DFT results

compound  case  method  remark  result
H-terminated Ge(110) except at the reaction site  reaction SnH3* → SnH* + H2(g) (elimination from an adsorbed fragment; the group's H leaves with one of its own H atoms) at two bonded surface atoms (Ge-SnH3 and Ge-H), surface supercell of 1.36 nm²  rev-vdW-DF2//r2SCAN+rVV10  not checked against measurements; the surface rearranged as it relaxed  reaction energy ΔE<sub>r</sub> to the isolated products 0.18 eV; ΔE<sub>rxn</sub> (adsorbed products, before desorption) 0.13 eV; energy needed to release the adsorbed product into the gas phase 0.05 eV
amorphous HfO2 with 6.7 OH per nm²  reaction O-H* + MoCl5 → O-MoCl4* + HCl at a full inhibitor layer of (dimethylamino)trimethylsilane (bound by SiMe3(NMe2) + H* → SiC3H9* + C2H7N; 2.5 per nm²), less one molecule per cell,, 1.19 nm² cell  r2SCAN+rVV10  not checked against measurements; one patch of a glass that a learned potential made  overall energy change of reaction from isolated reactants to isolated products -1.51 eV
amorphous SiO<sub>2</sub> with a methylated surface, used as a model of SiOCH, having 2.8 Si-CH<sub>3</sub> and 1.4 OH per square nanometer  reaction OH* + BuCCH → C6H9* + H2O (BuCCH = 1-hexyne), supercell area of 1.45 nm²  HSE06-D3(BJ)//r2SCAN+rVV10  not checked against measurements; one patch of a glass that a learned potential made; the slab may have a lower form  ΔE, separated reactants → adsorbed products -0.08 eV; overall energy change of reaction from isolated reactants to isolated products 0.14 eV; energy cost of desorbing the volatile by-product 0.22 eV
NH<sub>2</sub>/NH-terminated amorphous Si<sub>3</sub>N<sub>4</sub> (4.3 NH<sub>2</sub>/nm², 4.3 NH/nm²)  reaction [C5H8O2]H* + RuO4 → [C5H8O2]ORuO2(OH)* at a full inhibitor layer of pivalic acid (bound by tBuCOOH + NH2* → C5H9O2* + NH3; 3.4 per nm²), less one molecule per cell,, supercell area of 1.16 nm²  r2SCAN+rVV10  not checked against measurements; its edge-sharing tetrahedra may be unusually reactive; one patch of a glass that a learned potential made; the slab has a lower form  ΔE, separated reactants → adsorbed products -1.39 eV
wurtzite-phase ZnO(0001) ALD starting surface with 5.6 bridging hydroxyls (OH) per nm²  reaction O-H* + GaMe3 → O-GaMe2* + CH4 (first ligand exchange), surface supercell of 1.08 nm²  HSE06-D3(BJ)//r2SCAN+rVV10  not checked against measurements; the polar slab has an unscreened field  reaction energy after desorption of the gaseous product, relative to the separated reactants -2.07 eV; energy of reaction from isolated reactants to adsorbed products, before any product desorbs -2.21 eV; energy needed to release the adsorbed product into the gas phase 0.14 eV
the reaction CH2C(C)C(CHC)CHCHCC* → CCHCCHCHCC* + CH2CC* on Ru(10-11)  -  r2SCAN+rVV10//rev-vdW-DF2  not checked against measurements  energy of reaction with all species adsorbed separately -0.63 eV
reaction Si3H8* + I* → SiH3SiH2SiH2* + HI* on Sc/Si-terminated ScSi(010) (axes c < a < b)  -  r2SCAN+rVV10//rev-vdW-DF2  not checked against measurements; the program warned about an electronic state  energy of reaction with all species adsorbed separately 2.36 eV
reaction C2H2* → 2 CH* on Ni/Si-terminated NiSi(010) (axes b < a < c)  -  r2SCAN+rVV10//rev-vdW-DF2  not checked against measurements  energy of reaction with all species adsorbed separately -0.09 eV
CHCHC* → CCHC* + H* on Rh(211)  -  RPBE//rev-vdW-DF2  not checked against measurements  energy of reaction with all species adsorbed separately 0.50 eV
hydroxylated m-ZrO<sub>2</sub>(-111), bridging OH coverage 4.5 nm⁻²  reaction Zr(NMe2)4 → Zr(NMe2)3* + NMe2* (Zr(NMe2)4 = tetrakis(dimethylamido)zirconium) at a full inhibitor layer of (dimethylamino)trimethylsilane (bound by SiMe3(NMe2) + H* → SiC3H9* + C2H7N; 3.0 per nm²), supercell area of 1.33 nm²  HSE06-D3(BJ)//r2SCAN+rVV10  not checked against measurements; other bonds change too  ΔE, separated reactants → adsorbed products 0.89 eV
loss of one Cl atom from adsorbed TaCl<sub>4</sub> to the surface, forming TaCl<sub>3</sub>* and Cl*, on Si-terminated TaSi<sub>2</sub>(10-12)  -  r2SCAN+rVV10//rev-vdW-DF2  this method puts whole depositions too far uphill; the surface itself rearranges  energy of reaction with all species adsorbed separately -0.99 eV
SiCl(CH<sub>3</sub>)<sub>3</sub>* → Si(CH<sub>3</sub>)<sub>3</sub>* + Cl* on Ni(111)  -  rev-vdW-DF2  not checked against measurements  energy of reaction with all species adsorbed separately -0.74 eV